Simulation summary

Task: estimate the r2SCAN result for CaPdPtGa2 (space group I-4m2).
Answer: abs. cross section per particle volume (small sphere in water, 400–700 nm) 31 μm²/μm³ and abs. cross section per particle volume (small sphere in water, 700–1350 nm) 4.2 μm²/μm³

Q: What does r2SCAN give for ScZrGa (space group I4mm)?
A: The abs. cross section per particle volume (small sphere in water, 400–700 nm) is 14 μm²/μm³ and the abs. cross section per particle volume (small sphere in water, 700–1350 nm) is 4.9 μm²/μm³.